DFT-HSE06 gives Al2 Ge2 S7 in Imm2, #44 a computed electronic band gap of 2.51 eV.
DFT-HSE06 gives GaAl(H₂S)BrCl₅·H₂O in P2₁, #4 a computed electronic band gap of 5.49 eV.
G0W0 with spin-orbit coupling predicts that Al1 In3 K4 P4 in Pm, #6 has a computed electronic band gap of 1.49 eV.
r2SCANh predicts that GaSi4As in P212121 has a computed electronic band gap of 1.84 eV.
DFT-HSE06 gives Ba6 Cu6 Pb3 S32 Sb2 Sn6 Sr3 in R3, #146 a computed electronic band gap of 2.21 eV.
In the lab, Au4 S3 Tl2 (phase not stated) shows a band gap of 1.63 eV (direct). DFT-r2SCAN predicts that Au4 S3 Tl2 in Pmmn, #59 has a computed electronic band gap of 1.34 eV.
DFT-HSE06 gives MgZn3Be4Te8 in P-4 a computed electronic band gap of 2.81 eV.
DFT-HSE06 gives Hf1 O9 Ta2 Zr1 in C2/m, #12 a computed electronic band gap of 4.55 eV.